First-principles data

* O4 Si1 Zr1 (I41/amd), O vacancy paired with Zr-site La, spin-1/2 center with charge -2, near-Cs symmetry: PBEsol on HSE06 geometries summed spin population Σρ(La) 0.12 electrons, summed spin population Σρ(O) 0.23 electrons, summed spin population Σρ(Si) 0.12 electrons, summed spin population Σρ(Zr) 0.53 electrons